compound	symmetry	system	functional	result
Mn₂PtAu₄ intermetallic	No. 12	-	r2SCAN + SOC	orbital moment of Mn with magnetisation in the [−0.20 0 1] direction 0.005 Bohr magnetons; orbital moment of Pt with magnetisation in the [−0.20 0 1] direction 0.023 Bohr magnetons; μ_orb of Mn (spins ∥ b) 0.009 Bohr magnetons; μ_orb of Pt (spins ∥ b) 0.026 Bohr magnetons
hexagonal perovskite MgRbH₃	-	-	r2SCAN	effective mass of the hole polaron 1.6 m0
palladium gold phosphide (Pd₅AuP₂)	No. 71	Au-197 Moessbauer spectrometry	r2SCAN	Au quadrupole splitting 1.35 mm/s; V_zz(Au) 12.7 ×10²¹ V/m²; (V_xx − V_yy)/V_zz at the Au site 0.01
yttrium iridium boride (YIrB)	No. 187	Ir-193 Moessbauer spectrometry	r2SCAN	Ir quadrupole splitting -1.20 mm/s; V_zz(Ir) -7.79 ×10²¹ V/m²; (V_xx − V_yy)/V_zz at the Ir site 0.00
AuCeBaSe₂S	No. 63	-	r2SCAN+rVV10	V_zz(Au) -7.27 ×10²¹ V/m²; (V_xx − V_yy)/V_zz at the Au site 0.48
alpha-GeTe	-	-	OFR2	elastic stiffness constant C33 44.2 GPa; elastic stiffness constant C44 36.4 GPa; elastic stiffness constant C66 41.9 GPa
PrOs4B4	P42/n	189Os Mössbauer spectrum	r2SCAN	isomer shift δ at the Os site referred to the iridium-189 source -0.15 mm/s; Os quadrupole coupling constant 12.51 mm/s; V_zz(Os) 17.6 ×10²¹ V/m²; (V_xx − V_yy)/V_zz at the Os site 0.71
scandium hafnium nitride (Sc₂HfN₂)	No. 166	-	r2SCAN	unscreened free-carrier plasma energy ħω_p 2.32 eV; minimum unscreened ħω_p over polarizations 1.59 eV; lowest plasmon energy ħω_pl 14.59 eV; localized surface plasmon resonance quality factor −ε_1/ε_2 at 633 nm 0.25; solar absorptance at zero transmittance 43 %; daylight transmission at 10 nm thickness 38 %